1. HF-induced splitting of Si(CH3)(OH)2-NHSiH3 (SiCN model cluster) at its Si–N bond with H3O⁺ as co-reactant under aqueous conditions, reactants plus 3 explicit H2O, preformed etchant complex conc. 1 M, associative mechanism: PBE0-D3(BJ)/SMD//B3LYP-D4 (remark: this method missed its lab check; ωB97M-V's Si-N barriers are far below those from measured etch rates) Gibbs energy barrier at 25 °C (largest rise from the reactants or any minimum reached first) 25.5 kJ/mol, log10 of the Eyring rate per bond in s⁻¹ (25 °C, 1 mol/L of preassociated etchant) 8.3
2. gaseous Ta(NtBu)(NEt2)2, name: (tert-butylimido)bis(diethylamido)tantalum: ωB97M-V//ωB97X-D3(BJ) (remark: not checked against measurements) vertical ionization energy 6.20 eV, adiabatic ionization energy (the cation is rearranged) 5.65 eV, vertical electron affinity 0.36 eV, adiabatic electron affinity 0.50 eV, anion vertical detachment energy 0.55 eV
3. cubic copper (Cu) [Fm-3m], adsorbed atomic H on the (111) surface, H in an hcp hollow at the {100}-microfaceted (A) step of unreconstructed (557), coordinated to 2 terrace Cu and 1 Cu at the base of the step, terrace width 12.4 Å, H spacing 7.6 Å along the step: DFT (PBEsol) (remark: converged only to about 0.04 eV) change in the work function from the clean surface's 0.03 eV
4. (0001) surface of β-Si3N4 terminated by NH2 (6.0 nm⁻²) and NH (6.0 nm⁻²), etch step (*N)2(*NH)SiF + HF(g) → (*N)2SiF2···*NH2 (HF adding across the Si-N back bond (to *NH); biaxially strained by +2%), 1.56 nm² surface cell: transition-state theory on HSE06-D3(BJ)//r2SCAN+rVV10 (remark: r2SCAN+rVV10 missed its lab check on barriers) log10 of the rate of crossing the barrier in s⁻¹ (from the gas at 1 Torr, per free site, 25 °C) -10.2, log10 of the rate of crossing the barrier in s⁻¹ (from the gas at 1 Torr, per free site, 250 °C) -4.9, log10 of the rate of crossing the barrier in s⁻¹ (from the gas at 1 Torr, per free site, 600 °C) -2.0, log10 of the rate constant of crossing the barrier in s⁻¹ (from the adsorbed state, 25 °C) -8.0, log10 of the rate constant of crossing the barrier in s⁻¹ (from the adsorbed state, 250 °C) 0.3, log10 of the rate constant of crossing the barrier in s⁻¹ (from the adsorbed state, 600 °C) 4.7
5. Ir(111) with an adatom, reaction Ir* + HCOOH(g) → Ir(HCOO)(g) + 0.5 H2(g) at the added Ir atom (originally bonded to 3 Ir), 1.59 nm² cell: r2SCAN+rVV10 (remark: not checked against measurements; another spin state is close in energy) overall reaction energy per atom removed 4.69 eV
6. bare NiAl(110) surface, N atom (bonded to 3 H, and to Al of the surface) of intact adsorbed NH3, adsorbed at a surface density of 1.08 × 10¹⁴ per cm²: r2SCAN ΔSCF on r2SCAN+rVV10 geometries (remark: its lab check passed, but had no case like this) core-level N 1s binding energy (from the Fermi level, calibrated to one measured line) 400.62 eV
7. thermal ALD of Rh on Rh(111) from Rh(EtCp)(CO)2, then (CH3)2NNH2, doses: 10 Pa for 2 s then 100 Pa for 10 s, with 5 s purges: a mean-field microkinetic model on rev-vdW-DF2 (worse than guessing on published processes) (remark: this model missed its lab check; the model has no sink for the precursor's carbon, so any that stays limits growth; no growth of Rh, with solid C favoured; that may be false, as this functional puts deposition too far uphill) net Rh growth per cycle (100 °C) 0.00 atoms/nm², net Rh growth per cycle (300 °C) 0.084 atoms/nm²
8. the gas-phase ligand exchange TiI4 + SiH3N(CH3)2 → Ti(N(CH3)2)I3 + SiH3I: ωB97X-D3(BJ) Ti-I distance (reacting bond in the first reactant) 2.49 Å, Ti-I Mayer bond order (reacting bond in the first reactant) 1.33, Hirshfeld charge on the Ti in the first reactant 0.17 e, Si-N distance (reacting bond in the second reactant) 1.72 Å, Si-N Mayer bond order (reacting bond in the second reactant) 1.11, Hirshfeld charge on the Si in the second reactant 0.34 e
9. ZnO(0001) (wurtzite, hydroxylated, 5.6 bridging OH/nm²), surface Zn atom (bonded to 3 O, and to O of the adsorbate; 1.4 Å below the adsorbate-free surface's top heavy atom; one of 2 alike) beside reacted acetylacetone (enol) (split into C5H7O2 (on Zn) and H (on O)), adsorbed at a surface density of 0.92 × 10¹⁴ per cm²: r2SCAN ΔSCF on r2SCAN+rVV10 geometries (remark: the slab has an unscreened polarization field; the slab's own field lowers the top's lines by roughly 0.2 eV against the substrate's; its calibration, in a metal, may not carry over; other products may be lower) core-level Zn 2p3/2 binding energy (from the vacuum level of the adsorbate-free surface, calibrated to one measured line) 1024.23 eV
10. bixbyite In2O3 [Ia-3], Bi on In's site, on the In site with 6 O neighbours at a mean 2.19 Å, net spin 1 μB at charge +1 and 0 μB at charge 0: HSE06 + one-dimensional multiphonon theory (remark: from an extrapolated curve; near or past the s-wave limit, so it only shows fast capture; such values missed their lab check badly, and real capture can be far faster) direct multiphonon capture cross-section at 300 K (electron capture at charge +1) 1.4e-12 cm², direct multiphonon capture cross-section at 150 K (electron capture at charge +1) 2.9e-12 cm², direct multiphonon capture cross-section at 450 K (electron capture at charge +1) 9e-13 cm², direct multiphonon capture coefficient at 300 K (electron capture at charge +1) 3.6e-05 cm³/s, activation energy of the capture cross-section near 300 K (electron capture at charge +1) -0.03 eV
11. the gas-phase dissociation AuCl3⁻ → AuCl2 + Cl⁻: ωB97M-V//ωB97X-D3(BJ) (remark: not checked against measurements) dissociation energy at 0 K 2.32 eV
12. a-SiO2 with a surface OH coverage of 4.1 per nm², reaction [C8H11O2Si]* + Ru(tmm)(CO)3 → [C8H11O2Si]Ru(tmm)(CO)2* + CO (Ru(tmm)(CO)3 = tricarbonyl(trimethylenemethane)ruthenium) at a full inhibitor layer of trimethoxy(phenyl)silane (bound by SiPh(OMe)3 + H* → SiC8H11O2* + CH4O; 2.1 per nm²), 1.45 nm² supercell: HSE06-D3(BJ)//r2SCAN+rVV10 (remark: not checked against measurements; one patch of a glass that a learned potential made; the slab has a lower form) reaction energy (from the separated reactants to the adsorbed products) 0.95 eV, reaction energy (from the separated reactants to the separated products) 1.10 eV